{"formula": "TaTiWMo5", "sg": "P42/mmc", "xc": "LAK", "remark": "doubtful: it includes the strain energy of another functional's geometry", "mixing energy relative to TaW2Mo5 and TaTi2Mo5 in the P42/mmc structure [meV/atom]": -36.51}
{"formula": "orthorhombic Ta2TiW3Mo10", "sg": "Pmmm", "xc": "rev-vdW-DF2", "remark": "doubtful: it includes the strain energy of another functional's geometry", "mixing energy relative to TaW2Mo5 and TaTi2Mo5 in the P42/mmc structure [meV/atom]": -26.15}